Computed values

compound	space group	theory	result
IrAs2	Fm-3m	r2SCAN	magnetic moment per atom 0.00 μ_B/atom
TiGe2O6	P-31m	HSE06	calculated energy band gap 3.77 eV